Computed values

compound & symmetry & case & theory & result \\
\hline
NbRh$_2$Ru$_2$W & Imm2, no. 44 & on the lattice of NbWRu2Co2 & r²SCAN & average nearest-neighbor distance 2.548 Å; ⟨d⟩ from the Rh site to its 6 NNs 2.423 Å \\
Fe$_5$Nb$_4$Sc & P4/mmm, no. 123 & +2.4% uniaxial strain along [100] & r²SCAN & net magnetization 0.4 μB per atom \\